Simulation summary

HSE06 + spin-orbit coupling predicts that rhombohedral CdGa4As4Se (R3m) has a undoped Seebeck coefficient (600 K) of -695 μV/K and a undoped Seebeck coefficient (900 K) of -477 μV/K.
r2SCAN meta-GGA gives orthorhombic Pb3ZrF10 (Cmcm) (remark: has imaginary modes; without LO-TO splitting) a top optical phonon of 548 cm⁻¹.
r2SCAN+U gives cubic Ba2CoTeO6 (Fm-3m) an energy of formation of -2.22 eV per atom.
r2SCAN meta-GGA gives orthorhombic Na2Al2Si3O10·2H2O (Fdd2) (remark: signs depend on the cell's orientation) a Pockels coefficient (r13) of 0.98 pm/V, a Pockels coefficient (r23) of -0.92 pm/V, a Pockels coefficient (r51) of 0.74 pm/V, a Pockels coefficient (r42) of -0.63 pm/V and a Pockels coefficient (r33) of 0.36 pm/V.
r2SCAN meta-GGA gives monoclinic Sr2CaWO6 a strongest infrared line of 568 cm-1, a strongest infrared line's intensity of 1267 km/mol, a total infrared intensity of 10161 km/mol and a highest polar longitudinal frequency of 729 cm-1.
r2SCAN meta-GGA predicts that tetragonal Sr2GaNbO6 (I4/m) has a mean longitudinal polar phonon of 74 meV.
r2SCAN + spin-orbit coupling predicts that valence-band holes in monoclinic IrSbS4 (C2/m) (remark: The undoped crystal's own electrons and holes change the coefficient by 10 μV/K or more up to 10¹⁸ per cm³ at 900 K, and the second set's often at heavier doping and lower temperature too. Those values hang on the gap, and on giving electrons and holes the same relaxation time. r2SCAN usually makes a gap too narrow. HSE06 gives these bands a gap of 1.78 eV) has a Seebeck coefficient at 300 K (doping 1e+18 per cm³) of 685 μV/K, a Seebeck coefficient at 300 K (doping 1e+19 per cm³) of 487 μV/K, a Seebeck coefficient at 300 K (doping 1e+20 per cm³) of 291 μV/K and a Seebeck coefficient at 300 K (doping 1e+21 per cm³) of 113 μV/K.
r2SCAN meta-GGA predicts that orthorhombic Ba4AlSbO8 (Cmmm) (remark: without LO-TO splitting) has a top optical phonon of 687 cm⁻¹.
r2SCAN meta-GGA predicts that paramelaconite (Cu4O3) has a rms displacement along one axis at 0 K (Cu) of 0.047 Å and a rms displacement along one axis at 0 K (O) of 0.055 Å.
r2SCAN meta-GGA predicts that monoclinic Bi3TiNbO9 (P21) has a vibrational free energy (50 K) of 57 meV/atom, a vibrational free energy (100 K) of 55 meV/atom, a vibrational free energy (200 K) of 42 meV/atom, a vibrational free energy (298 K) of 21 meV/atom, a vibrational free energy (600 K) of -81 meV/atom and a vibrational free energy (1000 K) of -273 meV/atom.
r2SCAN+rVV10 predicts that rhombohedral HgGa4As4Se (R3m) (300 K) has a median speed (heat carriers along the worst direction) of 1.2 km/s and a median lifetime (heat carriers along the worst direction) of 7.7 ps.
r2SCAN meta-GGA gives rhombohedral YScN2 (R-3m) (300 K) a lattice thermal conductivity within one 100 nm grain (a) of 11 W/(m K), a lattice thermal conductivity within one 100 nm grain (b) of 11 W/(m K) and a lattice thermal conductivity within one 100 nm grain (c) of 8.7 W/(m K).